First-principles data

* YGeTaO6 [P312]: HSE06 total energy with respect to the P-31c-ordered phase 2.368 meV per atom